formula	space group	system	method	remark	spin density integrated over the atom's Voronoi cell [electrons]
4H-SiC	-	S dopant on a C site adjacent to a vanadium dopant on a Si site, 4H polytype, charge 0, spin 3/2, on the quasi-cubic site of C and the quasi-cubic site of Si, about Cs symmetry, nucleus: Si with 4 C at 1.83 to 1.93 Å, 2.71 Å from the atom with the most spin, mean of 2 alike	PBEsol on HSE06 geometries	-	0.036
o-HfO$_2$	Pca2$_1$	Si–Ti complex (SiHf–TiHf), charge -3, spin 3/2, about C1 symmetry, nucleus: O with 1 Si at 1.68 Å and 2 Hf at 2.17 to 2.22 Å, 3.65 Å from the atom with the most spin	r²SCAN on HSE06 geometries	a state with opposed spins is lower; the ground state is unsure; the electron may be partly the host's own	0.064